{"formula": "amorphous Ga-Zn oxide (Ga:Zn = 1:2)", "case": "O atom (of those within 4 Å) whose 1s level changes most at an O vacancy holding one H (charge -1; with two electrons trapped on metals)", "xc": "HSE06 on r²SCAN geometries", "remark": "such values missed their lab check; a learned potential made the glass; some sites may ionize in a larger cell; some sites include a lasting rearrangement of the glass; most sites are probably less stable than at charge +1", "mean abs(C_Q) of ¹⁷O over 6 sites coordinated by 4 Zn [MHz]": 1.94}
{"formula": "product complex of the gas-phase ligand exchange Rh(acac)(cod) + SiH(CH3)3 → RhH(cod) + Si(CH3)3(OC(CH3)(CHC(CH3)(O)))", "case": "singlet; acac: acetylacetonate, cod: 1,5-cyclooctadiene", "xc": "ωB97X-D3(BJ)", "entropy change from the isolated reactants at 298 K and 1 bar [J/(mol K)]": -172.9, "overall charge on the first reactant's atoms by Hirshfeld (stockholder) partitioning [e]": -0.08}